At the HSE06 hybrid DFT level, a Si vacancy near the interface of HfO2/SiO2 on Si0.75Ge0.25(001) strained to Si (1.7 Å into the Si0.75Ge0.25 from interface 1, the upper (001) face of Si0.75Ge0.25 against SiO2, at a site bonded to 1 Ge + 3 Si) (remark: one site in one model; one charge is only metastable; a nearby site is lower; a lower state of another sort isn't counted; includes a wider rearrangement of the stack; this method missed its lab check) shows an E(+1/0) − EV, with EV of Si₀.₇₅Ge₀.₂₅ of -0.30 eV, a (+1/0) charge transition level below the CBM of Si₀.₇₅Ge₀.₂₅ of 1.21 eV, a Fermi level above the amorphous SiO₂ VBM at which charge states +1 and 0 have equal formation energy of 3.92 eV, a depth of the (+1/0) defect level below the conduction band edge of amorphous SiO₂ of 3.55 eV, a Fermi level above the amorphous HfO₂ VBM at which charge states +1 and 0 have equal formation energy of 3.16 eV and a depth of the (+1/0) defect level below the conduction band edge of amorphous HfO₂ of 2.40 eV. According to HSE06 hybrid DFT, an N dangling bond (backed by two Si) near the interface of nitrided SiO2 on Si0.75Ge0.25(110) strained to Si (0.2 Å into the Si0.75Ge0.25 from interface 2) (remark: one site in one model; one charge is only metastable; the defect moves or rebonds away from this site; this method failed its lab check on Si and SiC) has an E(0/-1) − EV, with EV of Si₀.₇₅Ge₀.₂₅ of 1.11 eV.